Simulation summary

We ran GGA-PBEsol on a sheet of BiAsSeTe2 (on the lattice of BiSbSeTe2) and found that its average distance from each atom to its closest neighbor is 2.847 Å, its thickness t measured between outermost atomic centres is 6.828 Å and its average nearest-neighbor distance at the 6-coordinate As site is 2.878 Å.
We ran GGA-PBE on Ta₂V₃CN₄ in P3m1 (biaxially strained by +1.2% in the (101̄0) plane) and found that its D(E) averaged from about 0.2 eV below to about 0.2 eV above E_F is 0.386 states/eV per atom, its strain energy per atom is 6.263 meV per atom and its average in-plane stress (tensile positive) is 8.512 GPa.
When Ga₂B₂N₃P in P3m1 (constrained to the Al₂B₂N₃P lattice) is calculated with r²SCAN+D3(BJ), the average distance from each atom to its closest neighbor is 1.887 Å and the d_avg (Ga site to first-shell neighbours) is 2.518 Å.
When Sr₂FeTeO₆ in Fm3̄m is calculated with GGA-PBEsol, the lattice parameter a is 7.997 Å, the D_calc is 5.905 g/cc and the average distance from each atom to its closest neighbor is 2.163 Å.
When CuScO₂ in P4/mmm is calculated with GGA-PBE, the D_calc is 5.451 g/cc, the average distance from each atom to its closest neighbor is 2.052 Å, the lattice parameter a is 3.868 Å, the c-axis length is 2.861 Å and the average nearest-neighbor distance at the 4-coordinate Sc site is 2.405 Å.
We ran PET-MAD-S 1.6 (machine-learned potential) on ZrPN3 in Amm2 (remark: without LO-TO splitting) and found that its highest-frequency Γ mode without LO–TO splitting is 1090 cm^-1.
We ran GGA-PBEsol on LiAg₂Sn in P4₂/mmc and found that its D(E) averaged from about 0.4 eV below to about 0.4 eV above E_F is 0.243 states/eV per atom, its highest zone-center phonon frequency of the computed cell is 382.2 cm^-1 and its energy relative to the ordered Fm3̄m structure is 91.70 meV per atom.
We ran PET-MAD-S 1.6 (machine-learned potential) on LaCuOS in P4/nmm (+3% uniaxial strain along [110]) and found that its strain energy per atom is 5.095 meV per atom and its tension-positive uniaxial stress is 3.195 GPa.
We ran PBE+D3(BJ) on Nb₂Mo₂Se₇Te in Pm and found that its average nearest-neighbor distance at the 6-coordinate Nb site is 2.633 Å.
We ran GGA-PBEsol on PtNiGeSi in P2₁ (biaxially strained by +2% in the (100) plane) and found that its N(E_F) is 0.447 states/eV per atom, its strain energy per atom is 3.928 meV per atom and its average in-plane stress (tensile positive) is 2.375 GPa.
When Hf₂N₂S in Immm is calculated with GGA-PBEsol, the lowest Γ-point phonon frequency excluding acoustic modes (imaginary reported as negative) is 93.79 cm^-1, the average electronic part of the relative permittivity is 8.030 and the n_∞ (orientational average) is 2.834.
We ran GGA-PBEsol on NbP in P6̄m2 and found that its V/N is 15.6 Å3/atom.